DFT results

Within GGA-PBE, ordered Pb3Sn2Se1.5S0.5Te3 (C2) (remark: doubtful: it includes the strain energy of another functional's geometry) is found to have a mixing energy relative to Pb3Sn2Se2Te3 and Pb3Sn2S2Te3 in the Imm2 structure of 0.432 meV/atom.
ordered Pb3Sn2Se0.5S1.5Te3 (C2) was studied in GGA-PBEsol (remark: doubtful: the cell and its end members may not have kept one structure), where its mixing energy relative to Pb3Sn2Se2Te3 and Pb3Sn2S2Te3 in the Imm2 structure equals 0.707 meV/atom.